Simulation summary

formula	system	method	remark	IR intensity increase ΔI per cell, as one line of the same peak height [km/mol]
(2×1) reconstruction of clean Si(001)	gain peak (mostly the As-H stretch of AsH2 bonded to Si) in the infrared difference spectrum (after less before, reacting groups only, field normal to the surface, 20 cm-1 line width) of the step AsH3(g) → AsH2* + H* (at the two atoms of one dimer (bare Si and bare Ge)), cell area 2.4 nm²	r2SCAN+rVV10	not checked against measurements; this method's intensities are noisy on Si and Ge, and weak ones by twofold or more; the product may have lower forms	3.8